DFT results

| Compound | Space group | Method | Magnetic moment per atom [μB per atom] |
|---|---|---|---|
| Fe₂PtNi | Pmmm | PBE | 1.6 |